DFT results

r2SCAN molecular dynamics predicts that the recoil ejection of Cl from the surface of initially clean Cu(111) with 4.6 Cl atoms added per nm² (outermost Cl atom with 3 Cl-Cu bonds to the surface, 3.74 eV recoil along the outward surface normal, 0.66 nm² cell, 0 K, single trajectory) has a mag. moment on the Cl (atomic spheres, 13.36 fs) of 0.00 μ_B, a mag. moment on the Cl (atomic spheres, 25.07 fs) of 0.00 μ_B, a mag. moment on the Cl (atomic spheres, 42.01 fs) of 0.00 μ_B, a mag. moment on the Cl (atomic spheres, 63.47 fs) of 0.00 μ_B and a mag. moment on the Cl (atomic spheres, 85.17 fs) of 0.00 μ_B. r2SCAN molecular dynamics predicts that the recoil ejection of Cl from the surface of initially bare monoclinic HfO2(-111), then modified (O replaced by 2 Cl: 0.8 per nm²) (Cl atom 0.20 Å below the topmost atom, with 2 Cl-Hf bonds to the surface, 6.731 eV recoil along the outward surface normal, 1.31 nm² cell, 0 K, single trajectory) (remark: the fragment may still share charge with the slab where its flight was stopped) has a mag. moment on the Cl (atomic spheres, 80.31 fs) of 0.00 μ_B. r2SCAN molecular dynamics predicts that the recoil ejection of Cl from the surface of initially bare Ru(0001), then modified (added Cl: 5.3 per nm²) (kick along the outward normal to the Cl atom, which has 3 Cl-Ru bonds to the surface and is outermost, 0.76 nm² cell at 0 K, one trajectory after a recoil of 4.096 eV) has a mag. moment on the Cl (atomic spheres, 12.92 fs) of 0.00 μ_B, a mag. moment on the Cl (atomic spheres, 24.19 fs) of 0.00 μ_B, a mag. moment on the Cl (atomic spheres, 40.5 fs) of 0.00 μ_B, a mag. moment on the Cl (atomic spheres, 57.36 fs) of 0.00 μ_B and a mag. moment on the Cl (atomic spheres, 82.33 fs) of 0.32 μ_B. r2SCAN molecular dynamics gives the recoil ejection of Cl from the surface of dimerized Si$_{0.5}$Ge$_{0.5}$(100) (2×1) with one Cl adsorbed on every dimer atom (kick 50° from the outward normal at a random open azimuth to the Cl atom, which has 1 Cl-Ge bond to the surface and is outermost, 1.22 nm² cell at 0 K, one trajectory after a recoil of 5.251 eV) a mag. moment on the Cl (atomic spheres, 16.89 fs) of 0.00 μ_B, a mag. moment on the Cl (atomic spheres, 39.75 fs) of 0.00 μ_B, a mag. moment on the Cl (atomic spheres, 69.73 fs) of 0.41 μ_B and a mag. moment on the Cl (atomic spheres, 102.16 fs) of 0.48 μ_B. r2SCAN molecular dynamics gives the recoil ejection of Cl from the surface of bare p(2×2) buckled-dimer (100) surface of silicon modified by adding 3.4 chlorine atoms per square nanometer (outermost Cl atom with 1 Cl-Si bond to the surface, 5.085 eV recoil along the outward surface normal, 1.18 nm² cell, 0 K, single trajectory) a mag. moment on the Cl (atomic spheres, 10.14 fs) of 0.00 μ_B, a mag. moment on the Cl (atomic spheres, 22.5 fs) of 0.00 μ_B, a mag. moment on the Cl (atomic spheres, 37.86 fs) of 0.00 μ_B, a mag. moment on the Cl (atomic spheres, 57.89 fs) of 0.37 μ_B and a mag. moment on the Cl (atomic spheres, 81.65 fs) of 0.46 μ_B. r2SCAN molecular dynamics predicts that the recoil ejection of Cl from the surface of initially clean W(110) with 4.7 Cl atoms added per nm² (outermost Cl atom with 3 Cl-W bonds to the surface, 4.457 eV recoil along the outward surface normal, 0.85 nm² cell, 0 K, single trajectory) has a mag. moment on the Cl (atomic spheres, 10.52 fs) of 0.00 μ_B, a mag. moment on the Cl (atomic spheres, 23.13 fs) of 0.00 μ_B, a mag. moment on the Cl (atomic spheres, 38.07 fs) of 0.00 μ_B, a mag. moment on the Cl (atomic spheres, 52.86 fs) of 0.00 μ_B, a mag. moment on the Cl (atomic spheres, 73.99 fs) of 0.00 μ_B and a mag. moment on the Cl (atomic spheres, 98.76 fs) of 0.00 μ_B.